the lanthanum nickel rhodium phosphide LaNiRhP2 in #129 was studied in r2SCAN meta-GGA, where its interband part of Im ε(ω) at a photon energy of 3 eV equals 15 and its interband part of Im ε(ω) at a photon energy of 5 eV equals 11. BaSrAuIn intermetallic in #38 was studied in r2SCAN meta-GGA, where its interband part of Im ε(ω) at a photon energy of 0.5 eV equals 48, its interband part of Im ε(ω) at a photon energy of 0.75 eV equals 33, its interband part of Im ε(ω) at a photon energy of 1 eV equals 22, its interband part of Im ε(ω) at a photon energy of 1.25 eV equals 15, its interband part of Im ε(ω) at a photon energy of 1.5 eV equals 16 and its interband part of Im ε(ω) at a photon energy of 2 eV equals 7.9. Within r2SCAN meta-GGA, CaNiGa5 intermetallic in #123 is found to have an interband part of Im ε(ω) at a photon energy of 0.5 eV of 54, an interband part of Im ε(ω) at a photon energy of 0.75 eV of 41, an interband part of Im ε(ω) at a photon energy of 1 eV of 43, an interband part of Im ε(ω) at a photon energy of 1.25 eV of 44, an interband part of Im ε(ω) at a photon energy of 1.5 eV of 41 and an interband part of Im ε(ω) at a photon energy of 2 eV of 29. La3RuPt2Sn3 intermetallic in #189 was studied in r2SCAN meta-GGA, where its interband part of Im ε(ω) at a photon energy of 3 eV equals 15 and its interband part of Im ε(ω) at a photon energy of 5 eV equals 8.6. Ca5AuPb4 intermetallic in #123 was studied in r2SCAN meta-GGA, where its interband part of Im ε(ω) at a photon energy of 3 eV equals 7.9 and its interband part of Im ε(ω) at a photon energy of 5 eV equals 5.9. BaNiSn2 intermetallic in #65 was studied in r2SCAN meta-GGA, where its interband part of Im ε(ω) at a photon energy of 0.5 eV equals 23, its interband part of Im ε(ω) at a photon energy of 0.75 eV equals 26, its interband part of Im ε(ω) at a photon energy of 1 eV equals 21, its interband part of Im ε(ω) at a photon energy of 1.25 eV equals 16, its interband part of Im ε(ω) at a photon energy of 1.5 eV equals 19 and its interband part of Im ε(ω) at a photon energy of 2 eV equals 12. Within r2SCAN meta-GGA, NbVRu intermetallic in #129 is found to have an interband part of Im ε(ω) at a photon energy of 3 eV of 31 and an interband part of Im ε(ω) at a photon energy of 5 eV of 13. SrCu3In3 intermetallic in #59 was studied in r2SCAN meta-GGA, where its interband part of Im ε(ω) at a photon energy of 3 eV equals 11 and its interband part of Im ε(ω) at a photon energy of 5 eV equals 4.4. the potassium niobium oxide KNb4O6 in #123 was studied in r2SCAN meta-GGA, where its interband part of Im ε(ω) at a photon energy of 3 eV equals 11 and its interband part of Im ε(ω) at a photon energy of 5 eV equals 7.8. Within r2SCAN meta-GGA, Y6Pt5Au intermetallic in #65 is found to have an interband part of Im ε(ω) at a photon energy of 3 eV of 6.1 and an interband part of Im ε(ω) at a photon energy of 5 eV of 13. the nickel copper germanide Ni4Cu3Ge in #51 was studied in r2SCAN meta-GGA, where its interband part of Im ε(ω) at a photon energy of 0.5 eV equals 77, its interband part of Im ε(ω) at a photon energy of 0.75 eV equals 56, its interband part of Im ε(ω) at a photon energy of 1 eV equals 40, its interband part of Im ε(ω) at a photon energy of 1.25 eV equals 33, its interband part of Im ε(ω) at a photon energy of 1.5 eV equals 27 and its interband part of Im ε(ω) at a photon energy of 2 eV equals 16. N1 Sb2 Zr6 in #12 was studied in r2SCAN meta-GGA, where its interband part of Im ε(ω) at a photon energy of 3 eV equals 12 and its interband part of Im ε(ω) at a photon energy of 5 eV equals 8.7. Cu3Au2Zn8 intermetallic in #65 was studied in r2SCAN meta-GGA, where its interband part of Im ε(ω) at a photon energy of 0.5 eV equals 116, its interband part of Im ε(ω) at a photon energy of 0.75 eV equals 82, its interband part of Im ε(ω) at a photon energy of 1 eV equals 50, its interband part of Im ε(ω) at a photon energy of 1.25 eV equals 31, its interband part of Im ε(ω) at a photon energy of 1.5 eV equals 21 and its interband part of Im ε(ω) at a photon energy of 2 eV equals 9.7. Within r2SCAN meta-GGA, Mg8CuZn2 in C2/m is found to have an interband part of Im ε(ω) at a photon energy of 0.5 eV of 99, an interband part of Im ε(ω) at a photon energy of 0.75 eV of 45, an interband part of Im ε(ω) at a photon energy of 1 eV of 42, an interband part of Im ε(ω) at a photon energy of 1.25 eV of 60, an interband part of Im ε(ω) at a photon energy of 1.5 eV of 45 and an interband part of Im ε(ω) at a photon energy of 2 eV of 20. Ca2Rh4GeAs3 in P-4m2 was studied in r2SCAN meta-GGA, where its interband part of Im ε(ω) at a photon energy of 0.5 eV equals 61, its interband part of Im ε(ω) at a photon energy of 0.75 eV equals 57, its interband part of Im ε(ω) at a photon energy of 1 eV equals 37, its interband part of Im ε(ω) at a photon energy of 1.25 eV equals 30, its interband part of Im ε(ω) at a photon energy of 1.5 eV equals 21 and its interband part of Im ε(ω) at a photon energy of 2 eV equals 11. P1 S4 Sc4 in #87 was studied in r2SCAN meta-GGA, where its interband part of Im ε(ω) at a photon energy of 3 eV equals 6.2 and its interband part of Im ε(ω) at a photon energy of 5 eV equals 6.5. the cobalt nickel germanide Co2NiGe in #123 was studied in r2SCAN meta-GGA, where its interband part of Im ε(ω) at a photon energy of 3 eV equals 15 and its interband part of Im ε(ω) at a photon energy of 5 eV equals 8.2. the nickel platinum germanide NiPtGe2 in #26 was studied in r2SCAN meta-GGA, where its interband part of Im ε(ω) at a photon energy of 0.5 eV equals 61, its interband part of Im ε(ω) at a photon energy of 0.75 eV equals 43, its interband part of Im ε(ω) at a photon energy of 1 eV equals 28, its interband part of Im ε(ω) at a photon energy of 1.25 eV equals 24, its interband part of Im ε(ω) at a photon energy of 1.5 eV equals 24 and its interband part of Im ε(ω) at a photon energy of 2 eV equals 24. BaIrZnAl2 intermetallic in #123 was studied in r2SCAN meta-GGA, where its interband part of Im ε(ω) at a photon energy of 3 eV equals 16 and its interband part of Im ε(ω) at a photon energy of 5 eV equals 7.7. PrRu4As12 in Im-3 was studied in r2SCAN meta-GGA, where its interband part of Im ε(ω) at a photon energy of 0.5 eV equals 21, its interband part of Im ε(ω) at a photon energy of 0.75 eV equals 6.9, its interband part of Im ε(ω) at a photon energy of 1 eV equals 5.4, its interband part of Im ε(ω) at a photon energy of 1.25 eV equals 6.5, its interband part of Im ε(ω) at a photon energy of 1.5 eV equals 14 and its interband part of Im ε(ω) at a photon energy of 2 eV equals 16. Within r2SCAN meta-GGA, CeNi2Sn2 in I4/mmm is found to have an interband part of Im ε(ω) at a photon energy of 0.5 eV of 57, an interband part of Im ε(ω) at a photon energy of 0.75 eV of 34, an interband part of Im ε(ω) at a photon energy of 1 eV of 19, an interband part of Im ε(ω) at a photon energy of 1.25 eV of 16, an interband part of Im ε(ω) at a photon energy of 1.5 eV of 14 and an interband part of Im ε(ω) at a photon energy of 2 eV of 9.0. Within r2SCAN+rVV10, CaNiBi2 in P4/nmm is found to have an interband part of Im ε(ω) at a photon energy of 0.5 eV of 67, an interband part of Im ε(ω) at a photon energy of 0.75 eV of 45, an interband part of Im ε(ω) at a photon energy of 1 eV of 21, an interband part of Im ε(ω) at a photon energy of 1.25 eV of 17, an interband part of Im ε(ω) at a photon energy of 1.5 eV of 13 and an interband part of Im ε(ω) at a photon energy of 2 eV of 8.1. Within r2SCAN meta-GGA, Y2Cu2Bi intermetallic in #127 is found to have an interband part of Im ε(ω) at a photon energy of 3 eV of 16 and an interband part of Im ε(ω) at a photon energy of 5 eV of 6.2. W5Mo intermetallic in #65 was studied in r2SCAN meta-GGA, where its interband part of Im ε(ω) at a photon energy of 0.5 eV equals 21, its interband part of Im ε(ω) at a photon energy of 0.75 eV equals 28, its interband part of Im ε(ω) at a photon energy of 1 eV equals 21, its interband part of Im ε(ω) at a photon energy of 1.25 eV equals 17, its interband part of Im ε(ω) at a photon energy of 1.5 eV equals 19 and its interband part of Im ε(ω) at a photon energy of 2 eV equals 26.